At the DFT-r2SCAN level, Nb8CN4 (P4/mmm) shows a formation energy of -0.92 eV per atom. According to SevenNet-l3i5 (machine-learned potential), the neutral Cu_{i} defect in ZrCuGa (P-6m2) (36-atom cell, from the pure elements) has a formation energy of 0.21 eV. At the r2SCAN-L level, Ti3AlC (Pm-3m) shows a density of states within about 0.4 eV of the Fermi level of 0.691 states/eV per atom. According to DFT-HSE06, CaAu6Zn6 (P6/mmm) has a density of states within about 0.4 eV of the Fermi level of 0.290 states/eV per atom. At the DFT-r2SCAN level, TaSiGe (P3112) shows a volume of 15.2 Å³ per atom. At the DFT-r2SCAN level, the Sn_{P} defect in Cs3BP2 (C2/c) (1 in 8) shows a net spin moment of the cell of 1 μB and a largest spin moment on one atom of 0.264 μB. According to r2SCAN+D3(BJ), the Br_{Se} defect (next to 4 Hg) in ordered Hg0.375Zn0.625S0.625Se0.375 (P3m1) (1 in 9) has a substitution energy of 0.12 eV. According to GFN1-xTB (tight binding), a sheet of W5S7Se3 has a theoretical widest gap near the Fermi level of 2.136 eV and a theoretical gap between filled and empty levels of 2.136 eV. According to DD-PBE0, Sc3Cd2InO8 (Cm) has a theoretical widest gap near the Fermi level of 3.767 eV and a theoretical gap between filled and empty levels of 3.767 eV. At the DFT-PBEsol level, the Pb_{Ga} defect (site 2 of 2) in MnGa2O4 (I-4) (1 in 10) shows a substitution energy of 2.77 eV. According to r2SCAN+D3(BJ), a sheet of Li2RuBr6 (P-31m) (1 layer) (remark: doubtful: the run may have ended in a false, metastable or unconverged electronic or spin state) has a cleavage energy of 0.21 J/m². According to PET-MAD-S 1.6 (machine-learned potential), LaYAgZn (P4mm) has a volume of 25.0 Å³ per atom.